DFT results

At the HSE06 level, the S_{C}–Be_{Si} complex in 4H-SiC [P6_3mc, #186] (4H polytype, charge +1, spin 1/2, on the hexagonal site of Si and the quasi-cubic site of C, about C1 symmetry, nucleus: Si with 4 C at 1.87 to 1.89 Å, 1.87 Å from the atom with the most spin, the higher in isotropic coupling's size of 2 such) (remark: the isotropic part lacks core polarization) shows a principal ²⁹Si hyperfine value (smallest in size) of 24.2 MHz, a principal ²⁹Si hyperfine value (middle in size) of 25.8 MHz and a principal ²⁹Si hyperfine value (largest in size) of 27.4 MHz.